At the DD-PBE0 on HSE06 geometries level, a Ru atom occupying an Al lattice site (Ru_{Al}) in wurtzite aluminium nitride (charge -1, spin 1, about C3v symmetry, nucleus: N with 3 Al at 1.86 Å and 1 Ru at 2.13 Å, 2.13 Å from the atom with the most spin) (remark: the ground state is unsure) shows an isotropic ¹⁴N hfcc of -1.63 MHz, a nitrogen-14 anisotropic hyperfine parameter (A∥ − a)/2 of -0.70 MHz, a CQ(¹⁴N) of 1.73 MHz and a Voronoi spin population of the atom of 0.010 electrons.
At the r2SCAN on HSE06 geometries level, a Ru atom occupying a Ga lattice site (Ru_{Ga}) in wurtzite gallium mononitride [P6₃mc, No. 186] (charge -1, spin 2, about Cs symmetry, nucleus: N with 3 Ga at 1.90 Å and 1 Ru at 2.13 Å, 2.13 Å from the atom with the most spin) (remark: the ground state is unsure; in a test radical the isotropic part was over 25% off the all-electron value) shows an isotropic ¹⁴N hfcc of 5.74 MHz and a nitrogen-14 anisotropic hyperfine parameter (A∥ − a)/2 of 0.75 MHz.